First-principles data

1. cubic lanthanum manganese oxide, at 12 GPa: vdW-DF-cx computed VBM–CBM gap 0.0 eV; vs measured: LaMnO3 (Pnma) at ambient pressure: band gap = 1.1 eV (approximate value)